First-principles data

1. Ge2Sn2Se3Te (P4mm): r²SCAN D_calc 5.828 g/cm^3, average distance from each atom to its closest neighbor 2.730 Å, cell length a 4.196 Å, c 12.09 Å, mean distance between the germanium site and the 6 closest atoms 2.976 Å
2. Ti3Co2Au3 (P-62m), +2.25% shear strain between [11-20] and [0001]: r²SCAN electronic density of states near the Fermi level (within about 0.2 eV) 0.692 states/eV per atom, strain energy per atom 1.425 meV/atom, τ 1.365 GPa
3. Ga4As3Bi (Amm2), Pm configuration: GFN1-xTB (tight binding) energy relative to the ordered Amm2 structure 0.001 meV/atom
4. HfAg3NaS4 (Ima2): GGA-PBEsol calculated bandgap energy 1.43 eV